{"formula": "reaction Ru(CO)4* + O* → Ru(CO)3* + CO2* on the Ru(0001) surface", "xc": "RPBE//rev-vdW-DF2", "remark": "only an estimate, as no saddle converged", "activation barrier from reactants adsorbed at infinite separation [eV]": 1.67}
{"formula": "reaction NH3* + Cl* → NH2* + HCl* on the Mo(111) surface", "xc": "r²SCAN+rVV10//rev-vdW-DF2", "remark": "the same calculation in rev-vdW-DF2 missed its lab check; freeing the products takes more than this barrier; a reactant or product has no intact minimum", "activation barrier from reactants adsorbed at infinite separation [eV]": 1.91}
{"formula": "reaction CHCHCHCHCHCH* + O* → CHCHCHCHCHC* + OH* on the Rh(111) surface", "xc": "optB88-vdW//rev-vdW-DF2", "remark": "the same calculation in rev-vdW-DF2 missed its lab check", "activation barrier from reactants adsorbed at infinite separation [eV]": 1.51}
{"formula": "c-[CCH2CH2CHCHCH2CH2CH]* + O* → c-[CCH2CH2CHCCH2CH2CH]* + OH* on Ir(111)", "xc": "RPBE//rev-vdW-DF2", "activation barrier from reactants adsorbed at infinite separation [eV]": 1.20}